First-principles data

| Crystal | Symmetry | Method | Result |
|---|---|---|---|
| Na4PtOS2 | Pbam, No. 55 | HSE06 | calculated lowest direct bandgap 2.69 eV |
| K2MgTiS4 | Fddd, No. 70 | HSE06 | calculated lowest direct bandgap 3.25 eV |
| silver trifluoride (AgF3) | P21/c, No. 14 | HSE06 | calculated lowest direct bandgap 1.57 eV; bandgap calculated with spin–orbit coupling (SOC) 1.58 eV |
| InAl2Sb3 | Cmc21 | HSE06 | calculated lowest direct bandgap 1.32 eV |
| LiAlC | F-43m | HSE06 | calculated lowest direct bandgap 4.40 eV |
| CdSnGeO5 | C2/c, No. 15 | HSE06 | calculated lowest direct bandgap 3.53 eV; bandgap calculated with spin–orbit coupling (SOC) 3.49 eV; ρ_calc 6.16 g cm⁻³; E_compound − E_competing phases 2 meV/atom |
| K2HfO3 | Pnma, No. 62 | HSE06 | calculated lowest direct bandgap 5.20 eV |
| KSb(PO4)2 | R-3, No. 148 | HSE06 | calculated lowest direct bandgap 5.39 eV |
| Se2S7 | C2, No. 5 | HSE06 | calculated lowest direct bandgap 3.07 eV |
| CsNaLu2Te4 | R-3m, No. 166 | HSE06 | calculated lowest direct bandgap 2.66 eV; bandgap calculated with spin–orbit coupling (SOC) 1.54 eV |
| Ti2IrO6 | P42/mnm, No. 136 | HSE06 | calculated lowest direct bandgap 0.93 eV |
| Mg3HgS2Br4 | C2/m | HSE06 | calculated lowest direct bandgap 4.34 eV; ρ_calc 3.93 g cm⁻³; E_compound − E_competing phases -7 meV/atom |